With HISS, we obtain for an As dangling bond (backed by two Ga) near the interface of Al2O3 on As-terminated GaAs(001) (0.7 Å into the GaAs from interface 1, the upper As-terminated (001) face of GaAs against Al2O3, total charge +1, reaction: As-H + H on an anion → bare As + H2) (remark: one path at one site in one model; the bonds that change differ from those named; not checked against measurements) an energy of the initial state relative to the neutral dangling bond alone, H2 in the gas and a hole at the valence edge of GaAs of 0.80 eV, an energy of the transition state relative to the neutral dangling bond alone, H2 in the gas and a hole at the valence edge of GaAs of 1.13 eV and an energy of the final state relative to the neutral dangling bond alone, H2 in the gas and a hole at the valence edge of GaAs of -1.12 eV. With HSE06, we obtain for a •As≡Ga3 center near the interface of HfO2 on GaAs(110) (1.2 Å into the GaAs from interface 2, the lower (110) face of GaAs against HfO2, total charge +1, reaction: among the atoms of As-H + H on an anion, a step that breaks As-H and O-H and forms As-H and As-H) (remark: one path at one site in one model; not checked against measurements) an energy of the initial state relative to the neutral dangling bond alone, H2 in the gas and a hole at the valence edge of GaAs of -0.66 eV.